Calculated properties

compound & space group & theory & net moment [μB per atom] \\
\hline
Au$_2$Co$_3$Fe$_{11}$ & No. 221 & DFT-r2SCAN & 2.32 \\